Simulation summary

According to PBEsol, monoclinic Co2NiPbO4 (space group P2/m, monoclinic) has a density of 8.604 g/cm³, a mean distance to the nearest neighbour of 1.935 Å, a lattice constant a of 4.836 Å, a lattice constant b of 2.900 Å, a lattice constant c of 6.356 Å and a β of the conventional cell of 104.2 °.

According to PET-OMat-S+D3(BJ) (machine-learned potential), rhombohedral LaKNBr (space group R3m, rhombohedral) (+1.6% biaxial strain in the (11-20) plane) has an energy relative to the unstrained cell of 2.998 meV/atom and a mean in-plane stress, positive in tension of 1.207 GPa.

At the PBE level, orthorhombic Mo3NbTaTi (space group Cmm2, orthorhombic) shows a density of states within about 0.2 eV of the Fermi level of 0.894 states/eV per atom.

According to HSE06, rhombohedral Na6PBi (space group R-3m, rhombohedral) (+2.4% biaxial strain in the (0001) plane) has a calculated band gap of 0.40 eV.

At the SCAN level, trigonal Al3NSb2 (space group P3m1, trigonal) shows a density of states within about 0.2 eV of the Fermi level of 0.191 states/eV per atom.

At the HSE03 level, Hf2ZrTiSe8 (space group P-42m) shows a calculated smallest direct gap of 0.810 eV.

At the PBE level, cubic LaAlO3 (space group Pm-3m) (+1% biaxial strain in the (001) plane) shows a mean electron effective mass of 0.55 electron masses.

According to MACE-MPA-0 (machine-learned potential), orthorhombic TaScBa2O6 (space group Pmm2, orthorhombic) has a lowest optical phonon at the zone centre (negative if imaginary) of -90.90 cm⁻¹.